Computed values

Crystal & Space group & System & Theory & DOS within ~0.2 eV of EF [states/eV per atom] \\
\hline
(110)-oriented Nb₂VAu surface & P4/mmm & 9.1 Å thick film & HISS & 0.711 \\
(112̄0)-oriented Hf₄SbAs₂P surface & P6̄m2 & 9.4 Å thick film & r²SCAN & 0.512 \\
(101̄0)-oriented SrAu₂In surface & P6₃/mmc & 4.1 Å thick film & WC & 0.467 \\
ScGe₃ & Cmcm & - & r²SCAN & 0.320 \\
ZrMo₄ & I4/m & - & r²SCAN & 0.543 \\
(100)-oriented Pt₅Sn surface & C2/m & 16.7 Å thick film & r²SCAN & 0.898 \\
(100)-oriented AuSn₃Sb surface & P2₁/c & 9.6 Å thick film & HISS & 0.380 \\
(010)-oriented TaW₂Mo surface & Imm2 & 11.2 Å thick film & HSE & 0.486 \\